Calculated properties

Q: What does r2SCAN+U with independent particles and r2SCAN+U's gap, where absorption reaches 1 per μm give for sodium cobalt fluoride (Na₅Co₂F₁₂) (space group #1) (gap: own, wavelength: 589, thickness: 500) (remark: by direct transitions alone, 0.13 eV above the indirect gap)?
A: The threshold energy hν for an absorption coefficient of 1 per micron is 1.40 eV.

Q: What does r2SCAN+rVV10 with independent particles and HSE06's gap, where absorption reaches 1 per μm give for CaAlGeH (space group P3m1) (gap: HSE06, wavelength: 589, thickness: 500) (remark: by direct transitions alone, 0.78 eV above the indirect gap)?
A: The threshold energy hν for an absorption coefficient of 1 per micron is 1.78 eV.

Task: estimate the r2SCAN with independent particles and HSE06's gap, where absorption reaches 1 per μm result for strontium dihydride (space group #225) (gap: HSE06, wavelength: 589, thickness: 500) (remark: by direct transitions alone, 2.26 eV above the indirect gap).
Answer: threshold energy hν for an absorption coefficient of 1 per micron 4.05 eV

Task: estimate the r2SCAN with independent particles and HSE06's gap, where absorption reaches 1 per μm result for potassium lanthanum oxide (KLaO₂) (space group #166) (gap: HSE06, wavelength: 589, thickness: 500).
Answer: threshold energy hν for an absorption coefficient of 1 per micron 5.25 eV

Q: What does PBE with independent particles and HSE06's gap, where absorption reaches 1 per μm give for B-type thulia (gap: HSE06, wavelength: 589, thickness: 500) (remark: by direct transitions alone, 0.27 eV above the indirect gap)?
A: The threshold energy hν for an absorption coefficient of 1 per micron is 6.13 eV.

Q: What does r2SCAN with independent particles and G0W0's gap, where absorption reaches 1 per μm give for ScNaP₂Se₆ (space group #163) (gap: G0W0, wavelength: 365, thickness: 500)?
A: The threshold energy hν for an absorption coefficient of 1 per micron is 3.61 eV.

Q: What does r2SCAN with independent particles and HSE06's gap, where absorption reaches 1 per μm give for rubidium lithium phosphide (RbLi₂P) (space group #59) (gap: HSE06, wavelength: 589, thickness: 500) (remark: 0.54 eV above the gap)?
A: The threshold energy hν for an absorption coefficient of 1 per micron is 2.10 eV.

Q: What does r2SCAN+rVV10 with independent particles and HSE06's gap, where absorption reaches 1 per μm give for Pd5Cl14 (space group C2/m) (gap: HSE06, wavelength: 589, thickness: 500) (remark: by direct transitions alone, 0.03 eV above the indirect gap)?
A: The threshold energy hν for an absorption coefficient of 1 per micron is 1.08 eV.

Q: What does r2SCAN+rVV10 with independent particles and HSE06's gap, where absorption reaches 1 per μm give for lead(II) selenide (space group #63) (gap: HSE06, wavelength: 589, thickness: 500)?
A: The threshold energy hν for an absorption coefficient of 1 per micron is 1.37 eV.

Task: estimate the r2SCAN+rVV10 with independent particles and HSE06's gap, where absorption reaches 1 per μm result for NbSe₂Cl₂ (space group #12) (gap: HSE06, wavelength: 589, thickness: 500) (remark: by direct transitions alone, 0.30 eV above the indirect gap).
Answer: threshold energy hν for an absorption coefficient of 1 per micron 1.82 eV

Q: What does r2SCAN with independent particles and HSE06's gap, where absorption reaches 1 per μm give for Lu2TiO5 (space group C2/m) (gap: HSE06, wavelength: 589, thickness: 500)?
A: The threshold energy hν for an absorption coefficient of 1 per micron is 4.87 eV.

Q: What does r2SCAN with independent particles and HSE06's gap, where absorption reaches 1 per μm give for Rb2WNF5 (space group I4mm) (gap: HSE06, wavelength: 589, thickness: 500) (remark: by direct transitions alone, 0.44 eV above the indirect gap)?
A: The threshold energy hν for an absorption coefficient of 1 per micron is 5.17 eV.

Q: What does r2SCAN+rVV10 with independent particles and HSE06's gap, where absorption reaches 1 per μm give for cesium copper vanadium sulfide (Cs₂CuVS₄) (space group #70) (gap: HSE06, wavelength: 589, thickness: 500) (remark: by direct transitions alone, 0.37 eV above the indirect gap)?
A: The threshold energy hν for an absorption coefficient of 1 per micron is 2.66 eV.

Task: estimate the r2SCAN+U with independent particles and HSE06's gap, where absorption reaches 1 per μm result for lithium iron oxide (Li₂FeO₃) (space group #43) (gap: HSE06, wavelength: 589, thickness: 500) (remark: by direct transitions alone, 0.15 eV above the indirect gap).
Answer: threshold energy hν for an absorption coefficient of 1 per micron 2.03 eV

Q: What does r2SCAN with independent particles and HSE06's gap, where absorption reaches 1 per μm give for Fr₂GeH₆ (space group #225) (gap: HSE06, wavelength: 589, thickness: 500) (remark: by direct transitions alone, 1.72 eV above the indirect gap)?
A: The threshold energy hν for an absorption coefficient of 1 per micron is 4.03 eV.

Q: What does r2SCAN+rVV10 with independent particles and HSE06's gap, where absorption reaches 1 per μm give for CdPtB₂O₆ (space group #148) (gap: HSE06, wavelength: 589, thickness: 500)?
A: The threshold energy hν for an absorption coefficient of 1 per micron is 4.21 eV.

Task: estimate the r2SCAN+rVV10 with independent particles and HSE06's gap, where absorption reaches 1 per μm result for AuCoSe₂Br₄ (space group #43) (gap: HSE06, wavelength: 589, thickness: 500) (remark: by direct transitions alone, 0.11 eV above the indirect gap).
Answer: threshold energy hν for an absorption coefficient of 1 per micron 1.41 eV

Q: What does r2SCAN+U with independent particles and HSE06's gap, where absorption reaches 1 per μm give for ferrosoferric oxide (space group #141) (gap: HSE06, wavelength: 589, thickness: 500) (remark: by direct transitions alone, 1.88 eV above the indirect gap)?
A: The threshold energy hν for an absorption coefficient of 1 per micron is 2.53 eV.

Task: estimate the r2SCAN+rVV10 with independent particles and HSE06's gap, where absorption reaches 1 per μm result for potassium calcium yttrium selenide (K₃Ca₂Y₃Se₈) (space group #6) (gap: HSE06, wavelength: 589, thickness: 500).
Answer: threshold energy hν for an absorption coefficient of 1 per micron 2.98 eV

Q: What does r2SCAN with independent particles and HSE06's gap, where absorption reaches 1 per μm give for RbLaO2 (space group R-3m) (gap: HSE06, wavelength: 589, thickness: 500)?
A: The threshold energy hν for an absorption coefficient of 1 per micron is 4.92 eV.

Q: What does r2SCAN with independent particles and HSE06's gap, where absorption reaches 1 per μm give for KLi2TaO4 (space group Ama2) (gap: HSE06, wavelength: 589, thickness: 500) (remark: by direct transitions alone, 0.79 eV above the indirect gap)?
A: The threshold energy hν for an absorption coefficient of 1 per micron is 6.74 eV.

Task: estimate the r2SCAN+rVV10 with independent particles and HSE06's gap, where absorption reaches 1 per μm result for cesium magnesium bromide (Cs₃MgBr₅) (space group #140) (gap: HSE06, wavelength: 589, thickness: 500) (remark: by direct transitions alone, 0.14 eV above the indirect gap).
Answer: threshold energy hν for an absorption coefficient of 1 per micron 5.31 eV

Q: What does r2SCAN+rVV10 with independent particles and G0W0's gap, where absorption reaches 1 per μm give for rubidium sodium selenide (Rb₅NaSe₃) (space group #38) (gap: G0W0, wavelength: 589, thickness: 500)?
A: The threshold energy hν for an absorption coefficient of 1 per micron is 3.71 eV.

Q: What does r2SCAN+rVV10 with independent particles and G0W0's gap, where absorption reaches 1 per μm give for spinel CdY₂Se₄ (space group #227) (gap: G0W0, wavelength: 589, thickness: 500)?
A: The threshold energy hν for an absorption coefficient of 1 per micron is 2.09 eV.

Q: What does r2SCAN with independent particles and HSE06's gap, where absorption reaches 1 per μm give for Tl2Cu2SnS4 (space group Ibam) (gap: HSE06, wavelength: 589, thickness: 500) (remark: by direct transitions alone, 0.68 eV above the indirect gap)?
A: The threshold energy hν for an absorption coefficient of 1 per micron is 1.72 eV.

Q: What does r2SCAN+rVV10 with independent particles and HSE06's gap, where absorption reaches 1 per μm give for Pd₃SeS₃Cl₂ (space group #8) (gap: HSE06, wavelength: 2000, thickness: 500) (remark: by direct transitions alone, 0.58 eV above the indirect gap)?
A: The threshold energy hν for an absorption coefficient of 1 per micron is 1.85 eV.

Task: estimate the r2SCAN+rVV10 with independent particles and HSE06's gap, where absorption reaches 1 per μm result for CdAs2 (space group Pna21) (gap: HSE06, wavelength: 589, thickness: 500).
Answer: threshold energy hν for an absorption coefficient of 1 per micron 1.74 eV

Q: What does r2SCAN+U with independent particles and HSE06's gap, where absorption reaches 1 per μm give for lithium manganese fluoride (LiMnF₄) (space group #1) (gap: HSE06, wavelength: 589, thickness: 500) (remark: by direct transitions alone, 0.90 eV above the indirect gap)?
A: The threshold energy hν for an absorption coefficient of 1 per micron is 4.13 eV.

Q: What does r2SCAN+rVV10 with independent particles and HSE06's gap, where absorption reaches 1 per μm give for Au2IBr (space group Cmme) (gap: HSE06, wavelength: 589, thickness: 500) (remark: by direct transitions alone, 0.60 eV above the indirect gap)?
A: The threshold energy hν for an absorption coefficient of 1 per micron is 2.82 eV.

Q: What does r2SCAN with independent particles and HSE06's gap, where absorption reaches 1 per μm give for NaMoS2 (space group P-1) (gap: HSE06, wavelength: 589, thickness: 500)?
A: The threshold energy hν for an absorption coefficient of 1 per micron is 1.54 eV.

Q: What does r2SCAN+D4 with independent particles and HSE06's gap, where absorption reaches 1 per μm give for TiGeTe₂Se (space group #62) (gap: HSE06, wavelength: 589, thickness: 500) (remark: by direct transitions alone, 0.08 eV above the indirect gap)?
A: The threshold energy hν for an absorption coefficient of 1 per micron is 0.52 eV.

Q: What does r2SCAN+rVV10 with independent particles and HSE06's gap, where absorption reaches 1 per μm give for Pd₃BrCl₅ (space group #2) (gap: HSE06, wavelength: 2000, thickness: 500) (remark: by direct transitions alone, 0.54 eV above the indirect gap)?
A: The threshold energy hν for an absorption coefficient of 1 per micron is 2.62 eV.